DFT results

Formula; Space group; Theory; Volume [Å³/atom]
tetragonal PtNi₃Si₂; P4mm; MS2; 12
PtPd6Cu; Fm-3m; WC; 14